Compound & Symmetry & System & Theory & Result & observed \\
\hline
ZnPb2S3 & Immm & - & r2SCAN & density 6.886 g/cm^3; avg. NN distance rNN 2.680 angstrom; lattice parameter a 3.871 angstrom; unit-cell edge length b 5.854 angstrom; lattice constant c 12.26 angstrom; Zn-site bond length averaged over the 6 nearest neighbours 2.673 angstrom & - \\
PdPbCl6 & R-3m, no. 166 & - & r2SCAN & density 3.804 g/cm^3; avg. NN distance rNN 2.409 angstrom; lattice parameter a 10.49 angstrom; lattice constant c 7.237 angstrom; mean distance between the Cl site and its first-shell neighbors 2.333 angstrom & - \\
SrPt2As2 & I4/mmm, no. 139 & - & r2SCAN & density 10.09 g/cm^3; avg. NN distance rNN 2.687 angstrom; lattice parameter a 4.669 angstrom; lattice constant c 9.473 angstrom; Sr-site bond length averaged over the 18 nearest neighbours 3.443 angstrom & - \\
In & I4/mmm & - & PBEsol & density 7.466 g/cm^3; avg. NN distance rNN 3.188 angstrom; shortest In nearest-neighbor distance 3.188 angstrom & density = 7.31 g/cm³ (face-centred tetragonal, 293 K) \\
Ti5Cu3 & P4/mmm, no. 123 & - & r2SCAN & density 5.970 g/cm^3; avg. NN distance rNN 2.685 angstrom; lattice parameter a 2.898 angstrom; lattice constant c 14.24 angstrom; Cu-site bond length averaged over the 8 nearest neighbours 2.686 angstrom & - \\
RhCu2Al2 & Cm & - & r2SCAN & density 7.262 g/cm^3; avg. NN distance rNN 2.518 angstrom; lattice parameter a 8.487 angstrom; unit-cell edge length b 3.542 angstrom; lattice constant c 5.987 angstrom; lattice parameter β (conventional cell) 133.8 deg & - \\
InPbCrF6 & P3, no. 143 & - & rVV10 & density 5.944 g/cm^3; avg. NN distance rNN 2.082 angstrom; lattice parameter a 5.809 angstrom & - \\
Pd5CdP & P4/mmm & - & r2SCAN & density 10.35 g/cm^3; avg. NN distance rNN 2.518 angstrom; lattice parameter a 3.935 angstrom; lattice constant c 6.998 angstrom; Cd-site bond length averaged over the 12 nearest neighbours 2.848 angstrom & - \\
SrLaAgAl & F-43m, no. 216 & - & r2SCAN & density 5.167 g/cm^3; avg. NN distance rNN 3.354 angstrom; lattice parameter a 7.745 angstrom; Al-site bond length averaged over the 8 nearest neighbours 3.354 angstrom & - \\
MgNiO2 & P4/mmm, no. 123 & - & r2SCAN & density 5.183 g/cm^3; avg. NN distance rNN 2.094 angstrom; lattice parameter a 2.966 angstrom; lattice constant c 4.187 angstrom; Ni-site bond length averaged over the 4 nearest neighbours 2.096 angstrom & - \\
Rh2Pd3 & I4/mmm, no. 139 & - & r2SCAN & density 12.09 g/cm^3; avg. NN distance rNN 2.713 angstrom; lattice parameter a 2.741 angstrom; lattice constant c 19.20 angstrom; Pd-site bond length averaged over the 12 nearest neighbours 2.739 angstrom & - \\
AlGa3GeSb2Te & Cm, no. 8 & - & HSE06 & density 5.048 g/cm^3; avg. NN distance rNN 2.540 angstrom; lattice parameter a 8.578 angstrom; unit-cell edge length b 8.589 angstrom; lattice constant c 7.421 angstrom; lattice parameter β (conventional cell) 125.1 deg & - \\
SrCa3Ag6In2 & R3m, no. 160 & - & r2SCAN & density 6.400 g/cm^3; avg. NN distance rNN 3.052 angstrom; lattice parameter a 5.862 angstrom; lattice constant c 28.37 angstrom; In-site bond length averaged over the 6 nearest neighbours 2.907 angstrom & - \\
Na2LiO9 & Imm2, no. 44 & - & r2SCAN & density 2.363 g/cm^3; avg. NN distance rNN 1.577 angstrom; lattice parameter a 5.160 angstrom; unit-cell edge length b 9.265 angstrom; lattice constant c 5.788 angstrom; average distance between Li and its 6 nearest neighbours 2.146 angstrom & - \\
Sc3SbSe2Te4 & R3m, no. 160 & - & r2SCAN+D3(BJ) & density 5.353 g/cm^3; avg. NN distance rNN 2.812 angstrom; lattice parameter a 4.077 angstrom; lattice constant c 59.79 angstrom; Sc-site bond length averaged over the 6 nearest neighbours 2.869 angstrom & - \\
PbCdSe2 & P-4m2, no. 115 & - & HSE06 & density 5.811 g/cm^3; avg. NN distance rNN 2.782 angstrom; lattice parameter a 4.509 angstrom; lattice constant c 13.42 angstrom; Pb-site bond length averaged over the 4 nearest neighbours 2.948 angstrom & - \\
SnPbSeTe & P63mc, no. 186 & - & r2SCAN+rVV10 & density 5.829 g/cm^3; avg. NN distance rNN 2.853 angstrom; lattice parameter a 4.084 angstrom; lattice constant c 21.01 angstrom; Pb-site bond length averaged over the 3 nearest neighbours 2.809 angstrom & - \\
In4NSb3 & Amm2, no. 38 & - & r2SCAN & density 5.926 g/cm^3; avg. NN distance rNN 2.503 angstrom; lattice parameter a 4.325 angstrom; unit-cell edge length b 8.801 angstrom; lattice constant c 12.34 angstrom; Sb-site bond length averaged over the 4 nearest neighbours 2.826 angstrom & - \\
TiS & P63/mmc & - & r2SCAN & density 4.476 g/cm^3; avg. NN distance rNN 2.476 angstrom; lattice parameter a 3.267 angstrom; lattice constant c 6.416 angstrom; Ti-site bond length averaged over the 6 nearest neighbours 2.476 angstrom & density = 4.57 g/cm³ (x-ray), a = 3.299, c = 6.38 Å (NiAs type, 298 K) \\
CsRb3Co2O4 & Amm2, no. 38 & - & r2SCAN & density 3.944 g/cm^3; avg. NN distance rNN 2.198 angstrom; lattice parameter a 5.961 angstrom; unit-cell edge length b 5.973 angstrom; lattice constant c 13.51 angstrom; Co-site bond length averaged over the 2 nearest neighbours 1.712 angstrom & - \\
InAl4N5 & I-4m2, no. 119 & - & r2SCAN & density 4.289 g/cm^3; avg. NN distance rNN 1.924 angstrom; lattice parameter a 3.172 angstrom; lattice constant c 22.53 angstrom; N-site bond length averaged over the 4 nearest neighbours 1.949 angstrom & - \\
CsLiZnO2 & I-4m2, no. 119 & - & r2SCAN & density 5.185 g/cm^3; avg. NN distance rNN 2.253 angstrom; lattice parameter a 3.569 angstrom; lattice constant c 11.93 angstrom; O-site bond length averaged over the 4 nearest neighbours 1.997 angstrom & - \\
Pd7Cd & Fm-3m, no. 225 & ε_[110] = -1.2%, uniaxial & r2SCAN & density 11.63 g/cm^3; avg. NN distance rNN 2.756 angstrom; shortest Pd–X distance (X in the first shell) 2.756 angstrom; maximum distance from Pd to its first-shell neighbors 2.794 angstrom; mean transverse normal strain 0.442 % & - \\
Y2Rh & Fm-3m, no. 225 & - & PBEsol & density 6.154 g/cm^3; avg. NN distance rNN 2.908 angstrom; lattice parameter a 6.717 angstrom; Y-site bond length averaged over the 3 nearest neighbours 2.908 angstrom & - \\